Task: estimate the HSE06 result for Zn2Hg2Se3S (Pm).
Answer: mean atomic volume 25.3 Å3/atom

Q: What does HSE06 give for Pd6Pt (#12)?
A: The mean atomic volume is 14.9 Å3/atom.

Q: What does MS-PBEl give for V3Cr3Sb2 (#155) (at a pressure of 10 GPa)?
A: The mean atomic volume is 13.4 Å3/atom.

Q: What does r2SCAN give for In7P2As3Sb2 (#160)?
A: The mean atomic volume is 29.5 Å3/atom.